layer of I adatoms on NiSi(010) with Ni/Si termination (lattice constants b < a < c), 1.16 nm² cell / harmonic free energies on r2SCAN+rVV10//rev-vdW-DF2 (remark: not checked against measurements; rough, and ignores reactions) / θ_eq at 300 °C and 10 Pa I2: 6.1 per nm² / θ_eq at 400 °C and 10 Pa I2: 6.1 per nm²
adlayer of NH3 on the Si termination of Mo5Si3(110), 1.01 nm² cell / harmonic free energies on rev-vdW-DF2 (remark: not checked against measurements; rough, and ignores reactions) / θ_eq at 200 °C and 10 Pa NH3: 0.0 per nm² / θ_eq at 300 °C and 10 Pa NH3: 0.0 per nm² / θ_eq at 400 °C and 10 Pa NH3: 0.0 per nm²